Computed values

r²SCAN run on orthorhombic PtCoCuS4 (No. 74) finished: average partial charge on copper by Bader partitioning = 0.58 e, average partial charge on cobalt by Bader partitioning = 0.83 e, average partial charge on platinum by Bader partitioning = 0.54 e, average partial charge on sulfur by Bader partitioning = -0.49 e
r²SCAN run on Y2Ir3PtGe4 (P-4m2) finished: optical dielectric constant (real part, 633 nm) = -4.2, ε″(633 nm) = 14
r²SCAN+rVV10 run on La8Ir3PtTe4 (R-3m) finished: PDOS(E_F) of lanthanum 5d orbitals per eV per atom of La = 0.99, PDOS(E_F) of lanthanum 4f orbitals per eV per atom of La = 0.097, PDOS(E_F) of iridium 5d orbitals per eV per atom of Ir = 0.11, PDOS(E_F) of platinum 5d orbitals per eV per atom of Pt = 0.058, PDOS(E_F) of tellurium 5s orbitals per eV per atom of Te = 0.016, PDOS(E_F) of tellurium 5p orbitals per eV per atom of Te = 0.23
r²SCAN run on Fe2As3Te (Pm) finished: PDOS(E_F) of iron 3d orbitals per eV per atom of Fe = 0.47, PDOS(E_F) of arsenic 4s orbitals per eV per atom of As = 0.006, PDOS(E_F) of arsenic 4p orbitals per eV per atom of As = 0.087, PDOS(E_F) of tellurium 5s orbitals per eV per atom of Te = 0.008, PDOS(E_F) of tellurium 5p orbitals per eV per atom of Te = 0.093
r²SCAN+U+rVV10 run on monoclinic VTlI3 (No. 15) finished: occupied I 5p band centre relative to the VBM = -2.20 eV
r²SCAN run on tetragonal AlGaRu2Fe2Ti2 (No. 115) finished: PDOS(E_F) of titanium 3d orbitals per eV per atom of Ti = 0.18, PDOS(E_F) of iron 3d orbitals per eV per atom of Fe = 0.65, PDOS(E_F) of ruthenium 4d orbitals per eV per atom of Ru = 0.18, PDOS(E_F) of gallium 4s orbitals per eV per atom of Ga = 0.006, PDOS(E_F) of gallium 4p orbitals per eV per atom of Ga = 0.049, PDOS(E_F) of aluminum 3p orbitals per eV per atom of Al = 0.055
r²SCAN run on monoclinic AlAu6CuSr2 (No. 12) finished: lightness (L*) = 81, CIELAB red-green coordinate a* = 0.00, colour coordinate b* = 3, CIELAB chroma C* = 3
r²SCAN run on tetragonal AgPd5Te (No. 123) finished: lightness (L*) = 82, CIELAB red-green coordinate a* = 1, colour coordinate b* = 2, CIELAB chroma C* = 2
r²SCAN run on cubic Al2Th (No. 227) (remark: metallic, and in good metals electrons carry most of the heat) finished: bulk/shear modulus ratio = 1.47, compressional wave velocity = 4.72 km s⁻¹, speed of sound (transverse waves) = 2.82 km s⁻¹, Debye velocity = 3.12 km s⁻¹, Θ_D = 333 K, minimum lattice contribution to the thermal conductivity = 0.74 W/m·K
r²SCAN run on monoclinic Ag2PdLa8 (No. 12) finished: principal component of the electric field gradient at the palladium site = -2.59 ×10²¹ V/m², EFG asymmetry parameter η at the Pd site = 0.06, Pd NQCC (absolute value) = 41.3 MHz, highest-frequency Pd NQR line = 12.4 MHz, principal component of the electric field gradient at the silver site = 9.15 ×10²¹ V/m², EFG asymmetry parameter η at the Ag site = 0.43
r²SCAN+rVV10 run on monoclinic SnN2I2 (No. 12) finished: principal component of the electric field gradient at the tin site = 0.51 ×10²¹ V/m², EFG asymmetry parameter η at the Sn site = 0.11, principal component of the electric field gradient at the nitrogen site = -11.5 ×10²¹ V/m², EFG asymmetry parameter η at the N site = 0.00, N NQCC (absolute value) = 5.68 MHz, highest-frequency N NQR line = 4.27 MHz
r²SCAN run on rhombohedral Sn4ZnRh2 (No. 166) finished: occupation n_4d per Rh atom = 8.5, centre of gravity of the occupied Rh 4d states with respect to the Fermi energy = -2.65 eV, occupation n_3d per Zn atom = 10, centre of gravity of the occupied Zn 3d states with respect to the Fermi energy = -7.45 eV, occupation n_5s per Sn atom = 1.5, centre of gravity of the occupied Sn 5s states with respect to the Fermi energy = -7.53 eV
r²SCAN+U shifted to the HSE06 gap run on hexagonal NiCaO3 (No. 194) finished: long-wavelength index of refraction = 2.47, electronic contribution to the dielectric constant = 6.11, real part of the complex refractive index at 589 nm = 2.68, long-wavelength birefringence = 0.241, birefringence (λ = 589 nm) = 0.284, Abbe coefficient = 8.5
r²SCAN+SOC run on cubic RhNi4Mo (No. 216) finished: orbital moment of Ni for a-axis magnetisation = 0.019 μ_B, orbital moment of Rh for a-axis magnetisation = 0.029 μ_B
r²SCAN+U run on tetragonal RhNiAgF6 (No. 102) finished: m*_DOS (electrons) = 11 mₑ, conduction band effective density of states N_c at room temperature = 9.8e+20 cm⁻³, ΔE to next CB (same spin) = 0.00 eV, effective mass of a hole (m*_h) = 31 mₑ, valence-band density-of-states effective mass = 26 mₑ, hole effective density of states (Nv) at room temperature = 3.3e+21 cm⁻³
r²SCAN+rVV10 run on monoclinic C16H18 (No. 15) finished: NN C–H separation = 1.08 Å, nearest-neighbour C–C distance = 1.39 Å
r²SCAN run on YMgInGa (Pmmm) finished: rigidity modulus = 48.4 GPa, modulus of elasticity in tension = 115 GPa, Poisson's ratio = 0.19, volumetric mass density = 5.59 g/cc, incompressibility K = 61.7 GPa, universal anisotropy index A^U = 0.11
r²SCAN run on hexagonal GaAuZr (No. 186) (remark: metallic, and in good metals electrons carry most of the heat) finished: electronic heat conductivity λ_e at room temperature by the Wiedemann–Franz–Lorenz law = 14 W/m·K, bulk/shear modulus ratio = 1.97, compressional wave velocity = 4.54 km s⁻¹, speed of sound (transverse waves) = 2.50 km s⁻¹, Debye velocity = 2.79 km s⁻¹, Θ_D = 313 K, minimum lattice contribution to the thermal conductivity = 0.76 W/m·K
r²SCAN run on PdAg3 (Pm-3m) finished: elastic constant C11 = 145 GPa, elastic constant C12 = 109 GPa, elastic constant C44 = 50.4 GPa
r²SCAN run on cubic NiCoTiMg (No. 216) finished: maximum spin moment within an atomic sphere = 1.38 μ_B
r²SCAN run on cubic RuCoScGe (No. 216), 99Ru Mössbauer spectroscopy finished: Ru IS vs. Ru metal = -0.50 mm/s, ruthenium nuclear quadrupole coupling e²Qq = 0.00 mm/s
r²SCAN run on BaCaAg (Pmm2) finished: nearest-neighbour Ag–Ag distance = 2.94 Å, NN Ca–Ag separation = 3.09 Å, NN Ba–Ag separation = 3.45 Å
HSE run on triclinic Mn3Se4O12 (No. 2) finished: computed lowest direct bandgap = 1.97 eV
r²SCAN run on tetragonal CuPd3Y2Si4 (No. 115) finished: NN Pd–Si separation = 2.41 Å, NN Cu–Si separation = 2.43 Å, NN Y–Si separation = 3.12 Å